Simulation summary

At the DFT-PBEsol level, the band of the Si-O stretch of OH bonded to Si (mixed with the bend of OH bonded to Si; motion of the slab's own bonds; the lower in wavenumber of 2 such; one mode per cell) at the reacting site after the step O-H* + SiCl4 → O-SiCl3* + HCl on amorphous SiO2 slab bearing 4.1 OH per square nanometer of surface (cell covering 1.5 square nanometres) (remark: one small patch, and a learned potential made the glass; another conformer than in r2SCAN+rVV10; the product may have lower forms) shows a mean bond distance of the stretching bonds of 1.638 Å.
At the DFT-PBEsol level, the band of the S-H stretch of hydrogen-bonded SH2 bonded to Zn (the lower in wavenumber of 2 such; one mode per cell) at the reacting site before the step S-H* + MoO2Cl2 → S-MoO2Cl* + HCl on zinc-blende ZnS(110), with one H2S for each top Zn, a third of them split into SH and H (1.2 nm² cell) shows a mean bond distance of the stretching bonds of 1.411 Å.
At the DFT-PBEsol level, the band of the C-C stretch of CH bonded to two C, Ir and Pt (mixed with the C-C stretch of CH bonded to two C and Pt; bend of CH bonded to two C, Ir and Pt; one mode per cell) at the reacting site after the step Pt(MeCp)Me3 → C9H15Pt* + H* (Pt(MeCp)Me3 dissociates at a C-H bond of the ring's methyl) on Ir(111), with a quarter layer of O in fcc hollows (2×2) (1.0 nm² cell) (remark: the product may have lower forms) shows a mean bond distance of the stretching bonds of 1.483 Å.
According to r2SCAN+rVV10, the band of the W-F stretch of F bonded to W (one mode per cell) at the reacting site after the step WF6 → WF5* + F* on Ru(0001), with a quarter layer of O in hcp hollows (2×2) (1.0 nm² cell) (remark: the product may have lower forms) has a mean bond distance of the stretching bonds of 1.873 Å and a Cartesian force constant of the bonded pair projected onto the bond axis of 23.6 eV/Å².
At the rev-vdW-DF2 level, the band of the Mo-O stretch of O bonded to Mo (one mode per cell) at the reacting site after the step MoO2Cl* → MoO2* + Cl* (earlier: MoO2Cl2 dissociates at its bond to Cl) on uncovered (111) face of rhodium (cell covering 1.0 square nanometres) (remark: the product may have lower forms) shows a mean bond distance of the stretching bonds of 1.707 Å.
At the r2SCAN+rVV10 level, the band of the Mo-N stretch of N bonded to Mo and Si (mixed with the twist of NH2 bonded to two Si; Si-N stretch of N bonded to Mo and Si; one mode per cell) at the reacting site after the step N-MoF5* + N2H4 → N-MoF4(NHNH2)* + HF (earlier: MoF6 binds at N-H and loses F as HF; one surface proton had also moved) on β-Si3N4(0001) covered with NH2 (6.0 nm⁻²) and NH (6.0 nm⁻²) (cell covering 1.5 square nanometres) (remark: the product may have lower forms) shows a mean bond distance of the stretching bonds of 1.766 Å, a Cartesian force constant of the bonded pair projected onto the bond axis of 32.7 eV/Å² and a contribution of the assigned motion to the band of 31 %.
At the r2SCAN+rVV10 level, the band of the antisymmetric Si-C stretch of C bonded to four Si (the higher in wavenumber of 2 such; one mode per cell) at the reacting site after the step Si2H6(g) → Si2H5* + H* (at the two atoms of one dimer (bare Si and bare C)) on clean (2 × 1) Si(001) surface (cell covering 2.4 square nanometres) (remark: the product may have lower forms) shows a mean bond distance of the stretching bonds of 1.950 Å and a Cartesian force constant of the bonded pair projected onto the bond axis of 7.8 eV/Å².
According to rev-vdW-DF2, the band of the symmetric N-C stretch of CH3 bonded to N (one mode per cell) at the reacting site after the step SiMe3* → SiMe2* + Me* (earlier: SiMe3(NMe2) dissociates at its bond to NMe2) on uncovered (111) face of aluminum (cell covering 1.1 square nanometres) (remark: the product may have lower forms) has a mean bond distance of the stretching bonds of 1.482 Å.
According to r2SCAN+rVV10, the band of the Ti-Cl stretch of Cl bonded to Ti (mixed with the Ti-Cl stretch of Cl bonded to Ga and Ti; Zn-O stretch of OH bonded to two Zn; the lower in wavenumber of 2 such; one mode per cell) at the reacting site after the step O-H* + TiCl4 → O-TiCl3* + HCl on amorphous InGaZnO4 slab bearing 6.9 OH per square nanometer of surface (cell covering 1.2 square nanometres) (remark: one small patch, and a learned potential made the glass; the product may have lower forms) has a mean bond distance of the stretching bonds of 2.305 Å and a Cartesian force constant of the bonded pair projected onto the bond axis of 7.8 eV/Å².
At the r2SCAN+rVV10 level, the band of the antisymmetric Ru-C stretch of CH bonded to two C and Ru (one mode per cell) at the reacting site after the step O-H* + Ru(EtCp)(dmpd) → O-Ru(EtCp)* + Hdmpd (dmpd = 2,4-dimethylpentadienyl) on hydroxylated m-HfO2(-111) with 2.3 terminal and 2.3 bridging OH groups per nm² (cell covering 1.3 square nanometres) (remark: the product may have lower forms) shows a mean bond distance of the stretching bonds of 2.136 Å, a Cartesian force constant of the bonded pair projected onto the bond axis of 7.8 eV/Å² and a contribution of the assigned motion to the band of 34 %.
At the DFT-PBEsol level, the band of the symmetric Ru-C stretch of CH bonded to two C and Ru (one mode per cell) at the reacting site after the step O-H* + RuCp2 → O-Ru(C5H5)* + CpH on hydroxyl-covered (0001) face of alpha-Al2O3 with 15.3 bridged OH groups/nm² (cell covering 1.4 square nanometres) (remark: the product may have lower forms) shows a mean bond distance of the stretching bonds of 2.100 Å.
At the rev-vdW-DF2 level, the band of the La-O stretch of O bonded to La and Mo (mixed with the Mo-O stretch of O bonded to three La and Mo; the higher in wavenumber of 2 such; one mode per cell) at the reacting site after the step MoO2Cl2 → MoO2Cl* + Cl* on bare (0001) surface of hexagonal La2O3 (cell covering 1.2 square nanometres) (remark: the product may have lower forms) shows a mean bond distance of the stretching bonds of 2.434 Å.